MgCd3Sn2O8 in Pm
functional: SevenNet-l3i5 (machine-learned potential)
transverse speed of sound in a polycrystal: 2.571 km/s
elastic Debye temperature: 368.3 K

ZrNbFe2P2 in Pmn21
functional: MACE-MPA-0 (machine-learned potential)
transverse speed of sound in a polycrystal: 3.924 km/s
elastic Debye temperature: 549.5 K

KRbCoF6 in F-43m
functional: CHGNet 0.3.0 (machine-learned potential)
transverse speed of sound in a polycrystal: 1.343 km/s
elastic Debye temperature: 175.5 K

Ir4Pt4CuNi5 in P-1
functional: PET-OMat-S (machine-learned potential)
transverse speed of sound in a polycrystal: 2.436 km/s
elastic Debye temperature: 341.3 K

Ba2Ga2Al2Se5S3 in P1
functional: PET-OMAD-S+D3(BJ) (machine-learned potential)
transverse speed of sound in a polycrystal: 2.006 km/s
elastic Debye temperature: 225.9 K

Ti4BiSb3 in R3
functional: PET-MAD-S 1.6 (machine-learned potential)
transverse speed of sound in a polycrystal: 2.514 km/s
elastic Debye temperature: 305.5 K

Sr6S5Se in C2/m
functional: PBEsol
transverse speed of sound in a polycrystal: 2.932 km/s
elastic Debye temperature: 322.0 K

Ni6AuAg3InSn in P3m1
functional: PBEsol
transverse speed of sound in a polycrystal: 2.126 km/s
elastic Debye temperature: 284.9 K

Pd6MgIn in Cmmm
functional: r2SCAN
transverse speed of sound in a polycrystal: 2.080 km/s
elastic Debye temperature: 278.8 K

Sr2BaCa3N2Sb2 in Fmmm
functional: PBEsol
transverse speed of sound in a polycrystal: 3.051 km/s
elastic Debye temperature: 340.2 K

Y4BSeS2 in Cmmm
functional: r2SCAN
transverse speed of sound in a polycrystal: 3.554 km/s
elastic Debye temperature: 420.1 K

ordered Hf0.75Zr0.25Re2 in P3m1
functional: PET-MAD-S 1.6 (machine-learned potential)
transverse speed of sound in a polycrystal: 1.724 km/s
elastic Debye temperature: 224.4 K